Calculated properties

We ran r2SCAN meta-GGA on the (021) surface of Li11Nb3WO15(O2) in Cm and found that its surface energy is 0.60 J/m2. We ran r2SCAN meta-GGA on rhombohedral Li₂Hf₃N₄ in R3̄m and found that its net moment is 0.00 μB/atom. When NiCu3 in Cmmm is calculated with r2SCAN meta-GGA, the density is 9.24 g/cm³, the energy above competing phases is 61 meV/atom, the cohesive energy is 4.02 eV/atom and the states at Fermi level is 0.45 per eV per atom. We ran an estimate of Ce³⁺'s light (r2SCAN+U ΔSCF and a learned potential's force constants) on tetragonal Ba₂Sr₄AlSiO₉F in I4̄ and found that its estimated Stokes shift of Ce³⁺ is 0.32 eV and its estimated width of each of Ce³⁺'s two emission bands at 300 K is 229 meV.